orthorhombic CsMg<sub>2</sub>Cd<sub>2</sub>As<sub>3</sub> (Pmmm) by PET-MAD-S 1.6 (machine-learned potential) -> formation energy -0.62 eV/atom
tetragonal FePt<sub>6</sub>In (P4/mmm) by r²SCAN -> formation energy -0.36 eV/atom